Simulation summary

| Crystal | Theory | Remark | Rate per path of hopping in the easiest direction (25 °C) [s⁻¹] | Rate per path of hopping in the easiest direction (100 °C) [s⁻¹] | Rate per path of hopping in the easiest direction (250 °C) [s⁻¹] | Rate per path of hopping in the easiest direction (400 °C) [s⁻¹] |
|---|---|---|---|---|---|---|
| one W atom adsorbed on the Cu(100) slab with an applied equibiaxial tensile strain of 1.5% | transition-state theory on PBEsol with r²SCAN+rVV10's prefactor | not checked against measurements; functionals disagree on its spin | 0.0034 | 3.3 | 8400 | 640000 |